Computed values

Compound & Symmetry & Method & Assured HSE06 complexity factor for holes & Assured HSE06 hole DOS effective mass [m0] & Smallest HSE06 direct gap between the first and second conduction bands near the band edge (up to 5 eV) [eV] & Averaged effective mass of the heavier carrier type with the HSE06 hybrid functional [m0] \\
\hline
trigonal CaIn3P3 & P3m1 & hybrid DFT (HSE06) & 2.6 & 0.45 & 0.4 & 0.24 \\